CuMgCdInSe$_{4}$ in I-4, #82, (101)-oriented surface
functional: r²SCAN+rVV10
γ$_{surf}$: 0.67 J m⁻²

Ti$_{3}$RuGa$_{2}$Ge$_{3}$ in I4mm, #107
functional: r2SCAN
average volume per atom: 15.4 Å³ per atom

Hf$_{4}$Zr$_{3}$N in C2, #5
functional: r2SCAN
crystallographic density D$_{x}$: 10.31 g/cm3
energy above the convex hull of competing phases: 19 meV/atom
cohesive energy (E$_{coh}$): 6.44 eV/atom
D(E$_{F}$): 0.57 per eV per atom

HfP$_{2}$Se$_{7}$ in Fdd2, #43
functional: r²SCAN+rVV10
crystallographic density D$_{x}$: 4.36 g/cm3
energy above the convex hull of competing phases: 44 meV/atom
cohesive energy (E$_{coh}$): 3.74 eV/atom

CuFeGa$_{4}$O$_{8}$ in P-1, #2
functional: r²SCAN+U
ΔH$_{f}$: -1.85 eV/atom

Mg$_{12}$Cd$_{2}$Zn$_{4}$Ni$_{3}$O$_{21}$ in P-3m1, #164
functional: r²SCAN+U
remark: the magnetic order is undecided
net magnetic moment μ: 0.14 μB per atom

AsF$_{3}$ in P2$_{1}$3, #198, spin-restricted
functional: r²SCAN+rVV10
ΔH$_{f}$: -2.26 eV/atom

SrCaSi in Pnma
functional: r2SCAN
net magnetic moment μ: 0.00 μB per atom

Sn$_{2}$TeS$_{2}$ in R-3m, #166
functional: rev-vdW-DF2
crystallographic density D$_{x}$: 5.55 g/cm3
energy above the convex hull of competing phases: 154 meV/atom
D(E$_{F}$): 0.57 per eV per atom

PNTe in Pca2$_{1}$, #29
functional: r²SCAN+rVV10
net magnetic moment μ: 0.00 μB per atom

Ti$_{3}$Ru$_{2}$O$_{10}$ in P4$_{2}$/mnm, #136
functional: r²SCAN+U
crystallographic density D$_{x}$: 5.32 g/cm3

LaGaTe3 in Pmn21
functional: r²SCAN+rVV10
average volume per atom: 32.1 Å³ per atom

WN in Pnma, #62
functional: r2SCAN
net magnetic moment μ: 0.00 μB per atom

Rb$_{2}$NaMnH$_{6}$ in Fm-3m, #225
functional: r2SCAN
crystallographic density D$_{x}$: 2.85 g/cm3
energy above the convex hull of competing phases: 16 meV/atom
cohesive energy (E$_{coh}$): 2.20 eV/atom
D(E$_{F}$): 0.18 per eV per atom

Sc$_{2}$Ir$_{5}$GaB$_{2}$ in P4/mbm, #127
functional: r2SCAN
net magnetic moment μ: 0.00 μB per atom

Cu2Be2O5 in Pmna
functional: r2SCAN
ΔH$_{f}$: -1.54 eV/atom

ReTeS in F-43m, #216, (111)-oriented surface
functional: r²SCAN+rVV10
remark: may be polar
γ$_{surf}$: 1.05 J m⁻²

Ni$_{3}$VO$_{5}$ in P-1, #2
functional: r²SCAN+U
largest site-resolved magnetic moment: 1.69 μ_B
μ_0M_s: 0.39 T
energy by which FM order is favored over the best competing order: -45 meV per magnetic atom

VCo$_{4}$ in I4/m, #87
functional: r2SCAN
average volume per atom: 11.2 Å³ per atom

Mo9Ge in R-3m, no spin
functional: r2SCAN
ΔH$_{f}$: 0.00 eV/atom

Zn$_{6}$Mn$_{2}$As$_{2}$Te$_{5}$ in P4$_{2}$/nmc, #137
functional: r²SCAN+rVV10
average volume per atom: 25.3 Å³ per atom

Ca4P2Te in I-42d
functional: r²SCAN+rVV10
average volume per atom: 25.5 Å³ per atom

CuCoInO$_{4}$ in Cm, #8
functional: r²SCAN+U
average volume per atom: 11.5 Å³ per atom

TiGeNbTe$_{4}$ in R3m, #160
functional: r²SCAN+rVV10
ΔH$_{f}$: -0.42 eV/atom